Simulation summary

Formula, Space group, Case, Theory, Remark, Surface energy per unit area [J/m^2]
PbSnS2, C2/m, "(010) slab, film thickness 4.1 Å", HISS+SOC, doubtful: it includes the strain energy of another functional's geometry, 0.07
Pd4CuSn, C2/m, "(010) surface, 8.6 Å film", AM05, doubtful: it includes the strain energy of another functional's geometry, 1.71
Y3GaSe2, Immm, "(010) surface, 14.4 Å film", PBEsol, -, 0.76
Rb2HgGeSe4, I-4, "(100) surface, 11.6 Å film", r2SCAN+SOC, doubtful: it includes the strain energy of another functional's geometry, 0.18